DFT results

NiGa2 (space group Immm), (112) surface, no spin
functional: DFT-r2SCAN
workfunction: 4.44 eV

AgNpO₄ (space group No. 57)
functional: DFT-r2SCAN
volume: 13.7 Å³/atom

AlIPo (space group No. 31), Be substituting for Al
functional: r²SCAN+rVV10, against HSE06's band edges
min(ET − EV, EC − ET) for the deepest defect level: 0.56 eV
acceptor charge transition level referenced to the VBM: 0.56 eV
classical capture barrier: 1.99 eV

tristrontium aluminate (space group No. 139)
functional: DFT-HSE06
theoretical band gap Eg: 3.65 eV
measured: Sr3Al2O6 (Pa-3): band gap 6.3 eV

Ba₄O₇W (100) (space group No. 4)
functional: DFT-r2SCAN
surface energy γ: 0.64 J m⁻²

Ge₆Rh₇Tm₄ (110) (space group No. 229)
functional: DFT-r2SCAN
surface energy γ: 1.81 J m⁻²

AgNb₃O₂₈ReY₁₁ (space group No. 1)
functional: DFT-HSE06
volume: 13.3 Å³/atom

LiHfGeTaO6 (space group R3m)
functional: DFT-r2SCAN
crystallographic density Dx: 6.71 g cm⁻³
E_coh per atom: 6.39 eV/atom

VO(AsO4) (space group P21/c)
functional: r²SCAN+rVV10
energy relative to competing phases: 32 meV atom⁻¹

Mg₃₂S₆Se₂₅Te (20-21) (space group No. 187)
functional: DFT-PBEsol
surface energy γ: 0.64 J m⁻²

SrCa3Hf4O12 (space group R3c)
functional: DFT-r2SCAN
net spin moment: 0.00 μB/atom

As₂Ga₂KRu₄ (space group No. 139)
functional: r²SCAN+rVV10
volume: 17.5 Å³/atom

zinc blende gallium monoarsenide (110)
functional: DFT-r2SCAN
surface energy γ: 0.72 J m⁻²
measured: surface energy 0.86 J/m² (zinc-blende, (110) face)

ordered Sc₀.₅Al₀.₅N (space group No. 33)
functional: r²SCAN+rVV10
volume: 12.1 Å³/atom

Cs₃Pt₄Sn₂ (space group No. 42)
functional: r²SCAN+rVV10
enthalpy of formation: -0.31 eV/atom

GeSi₈ (space group No. 141)
functional: DFT-HSE06
theoretical direct band gap: 1.10 eV
theoretical SOC-corrected band gap: 1.07 eV

GdNbS₃₂Sc₃₀Te₁₆ (space group No. 1)
functional: r²SCAN+rVV10
shear modulus μ: 34 GPa
elastic modulus: 84 GPa

CaGeOSe₂ (space group No. 19)
functional: r²SCAN+rVV10
volume: 22.5 Å³/atom

N₅Ti₂W₃ (013) (space group No. 38)
functional: DFT-r2SCAN
surface energy γ: 2.83 J m⁻²

hexagonal YAlO3 (space group P63/mmc)
functional: r²SCAN+U ΔSCF, scaled to measurement
estimated energy of the first Ce³⁺ 4f–5d absorption band: 2.98 eV

AuCu₃H (space group No. 221)
functional: DFT-r2SCAN
volume: 10.9 Å³/atom

Ga₈Ho₃ (107) (space group No. 71)
functional: DFT-r2SCAN
surface energy γ: 0.92 J m⁻²

Bi₇S₁₂Y (space group No. 11)
functional: r²SCAN+rVV10
net spin moment: 0.00 μB/atom

C₂InSbZr₃ (space group No. 160)
functional: DFT-PBEsol
crystallographic density Dx: 7.32 g cm⁻³
energy relative to competing phases: 51 meV atom⁻¹
electronic DOS g(EF): 0.33 per eV per atom

Zn8SeS7 (space group Pm)
functional: r²SCAN+rVV10
B0: 79 GPa

CoHf(BO3)2 (space group R-3), ion: Cu, by: interstitial, directions: 1
functional: r²SCAN (on a learned potential's structures, which DFT didn't relax again where its forces were small, with any size correction from that potential's own relaxations)
interstitial Cu migration barrier along the lowest-energy path: 0.82 eV

Ni2CoSi (space group P4/mmm)
functional: DFT-r2SCAN
shear modulus μ: 128 GPa
elastic modulus: 324 GPa

Rb₂Te₃ (space group No. 71)
functional: r²SCAN+rVV10
average surface energy of the equilibrium crystal shape: 0.28 J m⁻²
largest {hkl} Wulff area fraction: 38 %
equilibrium crystal shape (ECS) flatness: 1.07
elongation of the equilibrium morphology: 1.16
sphericity of the Wulff shape: 0.93
5 nm particle formation energy: -0.781 eV/atom

BeLiSb (space group No. 186)
functional: DFT-r2SCAN
enthalpy of formation: -0.33 eV/atom

Cu₄La₃Sn₄ (space group No. 71)
functional: DFT-r2SCAN
volume: 22.9 Å³/atom

Ag₂Hg₂SbZr₁₅ (space group No. 84)
functional: r²SCAN+rVV10
net spin moment: 0.00 μB/atom

Rb2Zn3Sn2S8 (space group Cccm)
functional: derived from HSE06, and from the study of doping limits (r²SCAN, against HSE06's band edges)
energy difference between the n-type and p-type doping limits: 0.51 eV